At the r2SCAN+rVV10 shifted to the HSE06 gap level, C15H17N5O2 (P-1) shows an index of refraction at 589 nm along a principal axis tilted 18° from a of 1.66, a refractive index n for 589 nm light polarised nearly perpendicular to (010) of 1.74 and a refractive index at 589 nm at 31° to the c axis of 1.88.
According to r2SCAN meta-GGA, Sn4GeS5 (I4) has an atomic volume of 24.2 Å³/atom.
At the r2SCAN meta-GGA level, LaPd4In2Ga (R-3m) shows a real part of the dielectric constant at a wavelength of 633 nm of -7.9 and an absorptive part ε2 of the complex permittivity for 633 nm light of 7.8.
According to HSE06 hybrid DFT, K6SrI8 (Fm-3m) has a calculated smallest direct band-gap energy Eg,dir of 5.13 eV, a calculated band gap including spin-orbit coupling of 4.78 eV and a calculated direct band gap with SOC of 4.78 eV.
According to r2SCAN meta-GGA, CaY2Zn2 (P4/mbm) has a plasma frequency ωp of 2.38 eV, a root-mean-square Fermi velocity of 2.61 ×10⁵ m/s, an electrical resistivity times electron MFP of 25.4 ×10⁻¹⁶ Ω m², an ωp,min of 1.63 eV, an ωp,max of 3.42 eV and a ρλ along the most favorable axis of 14.4 ×10⁻¹⁶ Ω m².
At the r2SCAN meta-GGA level, BaRh3Si6 (Cmcm) shows a Ba-site Vzz of 8.15 ×10²¹ V/m², a (Vxx − Vyy)/Vzz at the Ba site of 0.09, a magnitude of the Ba quadrupole coupling constant of 46.5 MHz and a position of the highest-frequency peak in the barium NQR spectrum of 23.3 MHz.
At the r2SCAN meta-GGA level, Sc2FeGa8 (P4/mmm) shows a DOS at EF of 0.30 per eV per atom.
At the HSE06 hybrid DFT level, Th4SeS3 (Cmmm) shows a calculated energy gap of 0.00 eV.